Compound & Space group & System & Method & Remark & Result \\
\hline
monoclinic ordered GeS₀.₂Te₀.₈ & Cm & neutral missing Te atom (site 3 of 4), simulation box of 30 atoms & DFT-PBE & - & mean outward relaxation of the nearest neighbours around the defect -0.093 Å; largest displacement of a host atom 0.647 Å \\
cubic perovskite cesium cadmium fluoride & - & neutral missing Cs atom, simulation box of 40 atoms & DFT (r2SCAN) & doubtful & net spin magnetic moment per cell 0.001 μB; largest local magnetic moment (spin contribution) 0.000 μB \\
cubic Li₈Na₄Hg₃Pb & Pm-3m & - & DFT (r2SCAN) & - & ΔEf -0.2 eV per atom \\
monoclinic NbW₂S₆ & Cm & 2D sheet, N = 2 layers & rVV10 & - & density of states within about 0.2 eV of the Fermi energy 0.357 states/eV per atom \\
CoCuBC & Amm2 & Au substituting for Co, 1 in 8 & DFT-PBEsol & - & length of lattice vector a 2.693 Å; b-axis length 3.558 Å; lattice constant c 7.136 Å; average bond length at the dopant site (7 nearest neighbors) 2.487 Å; relative change in volume per atom 6.006 % \\
rhombohedral Hf₃TiCN₃ & R3m & B substituting for N (site 1 of 3), 16.7% B substitution & BLYP & - & density of states within about 0.4 eV of the Fermi energy 0.308 states/eV per atom \\
YAgTe2 & P-421m & (100) surface, 10.4 Å film & hybrid DFT (HSE06) & - & calculated electronic band gap 1.2 eV \\
TaTiRu2 & P4/mmm & - & PET-OMat-S (machine-learned potential) & - & ΔEf -0.5 eV per atom \\
W2MoS3Se3 & Cm & - & optB86b-vdW & - & directional harmonic mean hole mass ⟨1/mh*⟩⁻¹ 0.794 m0 \\
trigonal HfSeTe & P3m1 & 2D sheet, N = 4 layers & DFT-PBE & - & density of states within about 0.2 eV of the Fermi energy 0.208 states/eV per atom \\
trigonal Pb₃SSeTe(11-20) slab & P3m1 & thickness t = 6.6 Å & DFT-PBE & - & γ_surf 0.4 J m⁻² \\
wurtzite magnesium telluride & - & neutral interstitial Li atom, Te-rich environment, 36 atoms per supercell & AM05 & doubtful: it includes the strain energy of another functional's geometry & ΔEf 1.0 eV \\